Compound; Space group; Functional; Result
Ti4V2C5; C2/m; r²SCAN; "density 5.04 g/cm³; energy above competing phases 7 meV/atom; cohesive energy 6.88 eV/atom; states at Fermi level 0.32 per eV per atom"
Ti13S14; Pm; r²SCAN; "density 4.26 g/cm³; energy above competing phases 37 meV/atom; cohesive energy 5.40 eV/atom; states at Fermi level 0.21 per eV per atom"
Li8Ca5MgSi4N12; C2/m; r²SCAN; "density 2.84 g/cm³; energy above competing phases 4 meV/atom; cohesive energy 4.50 eV/atom"
Ba2TaSb3; Pnma; r²SCAN; "density 6.05 g/cm³; energy above competing phases 122 meV/atom; cohesive energy 4.05 eV/atom"
Cu16Si7As2Se23; No. 1; r²SCANh; "density 5.28 g/cm³; energy above competing phases 29 meV/atom"
ZrRuB; No. 189; r²SCAN; "density 8.47 g/cm³; energy above competing phases 56 meV/atom; cohesive energy 6.81 eV/atom; states at Fermi level 0.28 per eV per atom"
Ni3InPbS2; R-3m; r²SCAN; "density 7.92 g/cm³; energy above competing phases 9 meV/atom; cohesive energy 4.01 eV/atom; states at Fermi level 0.47 per eV per atom"
Th2CoSi3; P6/mmm; r²SCAN; "density 8.51 g/cm³; energy above competing phases -36 meV/atom; cohesive energy 5.89 eV/atom; states at Fermi level 0.30 per eV per atom"
CsTaW6S14; No. 174; r²SCAN+rVV10; "density 5.57 g/cm³; energy above competing phases -5 meV/atom; cohesive energy 5.68 eV/atom"
Si2As2O7; No. 2; r²SCAN+rVV10; "density 3.00 g/cm³; energy above competing phases 66 meV/atom; cohesive energy 5.44 eV/atom"
K3Sr2Ca2Bi3F20; No. 35; r²SCAN; "density 4.77 g/cm³; energy above competing phases 32 meV/atom; cohesive energy 4.50 eV/atom"
Ni5O6; C2/m; r²SCAN+U; "density 6.12 g/cm³; energy above competing phases 55 meV/atom"
FePd; P4/nmm; r²SCAN; "density 9.82 g/cm³; energy above competing phases 9 meV/atom; cohesive energy 4.50 eV/atom; states at Fermi level 0.61 per eV per atom"
La7BiO12; No. 205; r²SCAN+rVV10; "density 6.30 g/cm³; energy above competing phases 42 meV/atom; cohesive energy 6.72 eV/atom"
NiCoSn2O6; No. 148; r²SCAN+U; "density 6.63 g/cm³; energy above competing phases 40 meV/atom"
LiAl4Sb4Br; No. 31; r²SCAN+rVV10; "density 3.97 g/cm³; energy above competing phases 67 meV/atom; cohesive energy 3.40 eV/atom"